Computed values

Ga3 N2 Sb1 in I-4m2, no. 119 by DFT (PBEsol) => density of states within about 0.2 eV of the Fermi level 0.379 states/eV per atom
ordered Ta0.5Nb0.5P in P4/mmm, no. 123 by TPSS => density of states within about 0.2 eV of the Fermi level 0.709 states/eV per atom
TiAl3-type TaGa3, +2.4% biaxial strain in the (001) plane, other dimensions held by DFT (r2SCAN) => density of states within about 0.2 eV of the Fermi level 0.187 states/eV per atom, Drude plasma energy (mean over directions) 2.475 eV, Drude plasma energy (in the basal plane) 2.552 eV, Drude plasma energy (along c) 2.316 eV, resistivity times mean free path, ρλ (mean over directions) 42.45 10⁻¹⁶ Ω m², resistivity times mean free path, ρλ (in the basal plane) 44.64 10⁻¹⁶ Ω m²
C1 Hf2 N2 Zr1 in P3m1, no. 156 by WC => density of states within about 0.2 eV of the Fermi level 0.275 states/eV per atom